Q: What does rev-vdW-DF2 give for the reaction 1/2 [RuF5]2(g) + 5/4 SiH4(g) → Ru(s) + 5/4 SiF4(g) + 5/2 H2(g) (remark: this method missed its lab check, putting depositions too far uphill)?
A: The electronic energy of reaction is -9.91 eV, the ΔG_rxn (200 °C, each gas at 1 bar) is -11.03 eV, the ΔG_rxn (300 °C, each gas at 1 bar) is -11.25 eV and the ΔG_rxn (400 °C, each gas at 1 bar) is -11.46 eV.

Task: estimate the r²SCAN+rVV10//rev-vdW-DF2 result for the reaction 3 MoO2Br2(g) + 4 H2(g) → Mo(s) + 2 MoOBr3(g) + 4 H2O(g) (remark: this method missed its lab check, putting depositions too far uphill).
Answer: electronic energy of reaction -0.14 eV, ΔG_rxn (200 °C, each gas at 1 bar) 0.70 eV, ΔG_rxn (300 °C, each gas at 1 bar) 0.72 eV and ΔG_rxn (400 °C, each gas at 1 bar) 0.75 eV

Q: What does RPBE//rev-vdW-DF2 give for the reaction Rh(MeCp)(chd)(g) + 6 N2H4(g) → Rh(s) + 12 HCN(g) + 27/2 H2(g) (chd: 1,3-cyclohexadiene) (remark: this method missed its lab check, putting depositions too far uphill)?
A: The electronic energy of reaction is 11.74 eV, the ΔG_rxn (200 °C, each gas at 1 bar) is -4.50 eV, the ΔG_rxn (300 °C, each gas at 1 bar) is -7.11 eV and the ΔG_rxn (400 °C, each gas at 1 bar) is -9.75 eV.

Task: estimate the optB88-vdW//rev-vdW-DF2 result for the reaction IrCp(CO)2(g) + 12 H2O(g) → Ir(s) + 7 CO2(g) + 29/2 H2(g) (remark: this method missed its lab check, putting depositions too far uphill).
Answer: electronic energy of reaction 2.98 eV, ΔG_rxn (200 °C, each gas at 1 bar) -3.58 eV, ΔG_rxn (300 °C, each gas at 1 bar) -4.42 eV and ΔG_rxn (400 °C, each gas at 1 bar) -5.31 eV